Computed values

According to DFT (r2SCAN), the (11-20) face of Tb3NiAlO7 (terbium nickel aluminum oxide) (space group P63) (remark: on (11−20), C next to Tb, H to O) has a CH4 dissociation barrier starting from the gas-phase molecule at the r2SCAN level of 0.71 eV, an energy barrier for CH4 dissociation from the molecularly adsorbed state (r²SCAN) of 1.08 eV, a r²SCAN transition state energy for dissociative chemisorption of CH4 of 0.71 eV and a r²SCAN co-adsorption energy of adjacent CH4 fragments of 0.46 eV.
According to DFT (r2SCAN), the (112) surface of HfGa2Al (space group I-4m2) (remark: on (112), next to Hf) has a CH4 dissociation barrier starting from the gas-phase molecule at the r2SCAN level of 0.82 eV, an energy barrier for CH4 dissociation from the molecularly adsorbed state (r²SCAN) of 0.96 eV and a r²SCAN transition state energy for dissociative chemisorption of CH4 of 0.82 eV.
At the DFT (r2SCAN) level, the (100) surface of B20 RhSi (space group P213) (remark: on (100), next to Rh) shows a CH4 dissociation barrier starting from the gas-phase molecule at the r2SCAN level of 0.98 eV, an energy barrier for CH4 dissociation from the molecularly adsorbed state (r²SCAN) of 1.11 eV and a r²SCAN transition state energy for dissociative chemisorption of CH4 of 0.98 eV.
According to DFT (r2SCAN), the (001) face of intermetallic La3Tl2 (space group P4/mbm) (remark: on the La side of (001), next to La) has a CH4 dissociation barrier starting from the gas-phase molecule at the r2SCAN level of 0.70 eV, an energy barrier for CH4 dissociation from the molecularly adsorbed state (r²SCAN) of 0.81 eV, a r²SCAN transition state energy for dissociative chemisorption of CH4 of 0.70 eV and a r²SCAN co-adsorption energy of adjacent CH4 fragments of -1.08 eV.
According to DFT (r2SCAN), the (0001) face of intermetallic La5Bi3 (space group P63/mcm) (remark: on (0001), next to La) has a CH4 dissociation barrier starting from the gas-phase molecule at the r2SCAN level of 0.76 eV, an energy barrier for CH4 dissociation from the molecularly adsorbed state (r²SCAN) of 0.91 eV and a r²SCAN transition state energy for dissociative chemisorption of CH4 of 0.76 eV.
At the DFT (r2SCAN) level, the (111) face of ordered ZrIn0.25Ga2.75 (space group I4/mmm) (remark: on (111), C next to Zr, H to Ga and Zr) shows a CH4 dissociation barrier starting from the gas-phase molecule at the r2SCAN level of 1.25 eV, an energy barrier for CH4 dissociation from the molecularly adsorbed state (r²SCAN) of 1.39 eV, a r²SCAN transition state energy for dissociative chemisorption of CH4 of 1.25 eV and a r²SCAN co-adsorption energy of adjacent CH4 fragments of 1.05 eV.
According to DFT (r2SCAN), the (111) face of intermetallic La7Tl (space group Fm-3m) (remark: on the La3Tl side of (111), next to La) has a CH4 dissociation barrier starting from the gas-phase molecule at the r2SCAN level of 0.70 eV, an energy barrier for CH4 dissociation from the molecularly adsorbed state (r²SCAN) of 0.88 eV, a r²SCAN transition state energy for dissociative chemisorption of CH4 of 0.70 eV and a r²SCAN co-adsorption energy of adjacent CH4 fragments of -0.44 eV.
At the DFT (r2SCAN) level, the (0001) face of intermetallic Ba3La2Bi3 (space group P63/mcm) (remark: on the first side of (0001), next to Ba) shows a CH4 dissociation barrier starting from the gas-phase molecule at the r2SCAN level of 0.79 eV, an energy barrier for CH4 dissociation from the molecularly adsorbed state (r²SCAN) of 0.93 eV and a r²SCAN transition state energy for dissociative chemisorption of CH4 of 0.79 eV.
According to DFT (r2SCAN), the (111) face of intermetallic RuBe5 (space group F-43m) (remark: on the second side of (111), next to Ru) has a CH4 dissociation barrier starting from the gas-phase molecule at the r2SCAN level of 0.78 eV, an energy barrier for CH4 dissociation from the molecularly adsorbed state (r²SCAN) of 0.83 eV and a r²SCAN transition state energy for dissociative chemisorption of CH4 of 0.78 eV.
According to DFT (r2SCAN), the (10-10) face of La3NiAlS7 (lanthanum nickel aluminum sulfide) (space group P63) (remark: on (10−10), C next to Ni, H to Ni and S) has a CH4 dissociation barrier starting from the gas-phase molecule at the r2SCAN level of 1.4 eV, an energy barrier for CH4 dissociation from the molecularly adsorbed state (r²SCAN) of 1.61 eV and a r²SCAN transition state energy for dissociative chemisorption of CH4 of 1.40 eV.
At the DFT (r2SCAN) level, the (10-10) surface of Sc5Ru3 (space group P63/mcm) (remark: on the Sc side of (10−10), C next to Sc, H to Ru and Sc) shows a CH4 dissociation barrier starting from the gas-phase molecule at the r2SCAN level of 0.56 eV, an energy barrier for CH4 dissociation from the molecularly adsorbed state (r²SCAN) of 0.69 eV, a r²SCAN transition state energy for dissociative chemisorption of CH4 of 0.56 eV and a r²SCAN co-adsorption energy of adjacent CH4 fragments of -0.64 eV.
At the DFT (r2SCAN) level, the (100) face of Y3Zr2Sn2Sb (yttrium zirconium tin antimonide) (space group Cmcm) (remark: on the Y side of (100), next to Y and Zr) shows a CH4 dissociation barrier starting from the gas-phase molecule at the r2SCAN level of 0.23 eV, an energy barrier for CH4 dissociation from the molecularly adsorbed state (r²SCAN) of 0.46 eV, a r²SCAN transition state energy for dissociative chemisorption of CH4 of 0.23 eV and a r²SCAN co-adsorption energy of adjacent CH4 fragments of -0.90 eV.